Simulation summary

Crystal	Symmetry	System	Functional	Remark	Result
F⁻-assisted hydrolysis of the Si–Si bond in the silicon cluster model Si(SiH3)F2-SiH3 in aqueous solution	-	explicit solvation by 3 further H2O, 1 mol dm⁻³ etchant, by an associative mechanism	B3LYP-D4/C-PCM	this method missed its lab check	free-energy increase ΔG at 25 °C between the two states identified by ωB97M-V as setting the barrier 72.6 kJ mol⁻¹
clean Si(001)-2×1	-	band of the Si-O stretch of OH bonded to Si (mixed with the motion of the slab's own bonds; bend of OH bonded to Si; the higher in wavenumber of 2 such; one mode per cell) at the reacting site after the step H2O(g) → OH* + H* (at the two atoms of one dimer (bare Si and bare Si)), 2.4 nm² cell	r²SCAN+rVV10	the product may have lower forms	vibrational frequency in the harmonic approximation 883 cm^-1; harmonic frequency of the deuterated isotopologue (D replacing H) 843 cm^-1
niobium	Im-3m, cubic	free-standing 1.17 nm thick (110) film, 5-layer slab	RPBE on rescaled r²SCAN geometries	this method missed its lab check on elements' work functions	work function Φ 4.38 eV
amorphous In-Ga-Zn-O (In:Ga:Zn = 1:2:1)	-	O atom (bonded to 1 In and 2 Zn; 3.10 Å from the defect) at an O vacancy (charge 0; the missing O was bonded to 2 Ga and 1 Zn; nearest metals Zn at 1.6 Å, Ga at 1.6 Å, Ga at 1.6 Å, Ga at 3.1 Å and Ga at 3.3 Å)	HSE06 on r²SCAN geometries	such values missed their lab check; a learned potential made the glass	NQCC C_Q for ¹⁷O 5.92 MHz